With r²SCAN, we obtain for tetragonal ordered PdIn<sub>0.2</sub>Al<sub>0.8</sub> in P4/mmm a ρλ along the worst axis of 12.1 ×10⁻¹⁶ Ω m². With r2SCAN+rVV10, we obtain for rhombohedral Nb<sub>3</sub>VS<sub>8</sub> in R-3m a ρλ along the worst axis of 286 ×10⁻¹⁶ Ω m². Calculations on orthorhombic SrCu<sub>3</sub>Si in Imma with r²SCAN yield a ρλ along the worst axis of 23.2 ×10⁻¹⁶ Ω m². With r²SCAN, we obtain for LaMn2GeP in I4mm a ρλ along the worst axis of 42.6 ×10⁻¹⁶ Ω m². With r²SCAN, we obtain for orthorhombic Nb<sub>3</sub>RhN in Cmcm a ρλ along the worst axis of 14.9 ×10⁻¹⁶ Ω m². Calculations on monoclinic LaRhC<sub>2</sub> in Cc with r²SCAN yield a ρλ along the worst axis of 662 ×10⁻¹⁶ Ω m². With r2SCAN+rVV10, we obtain for hexagonal Ba<sub>2</sub>Sr<sub>3</sub>Sb<sub>3</sub> in P6<sub>3</sub>/mcm a ρλ along the worst axis of 508 ×10⁻¹⁶ Ω m² and a spin polarization of the current of -11 %. Calculations on hexagonal LaPt<sub>3</sub>Ge<sub>2</sub> in P6<sub>3</sub>/mmc with r²SCAN yield a ρλ along the worst axis of 27.0 ×10⁻¹⁶ Ω m².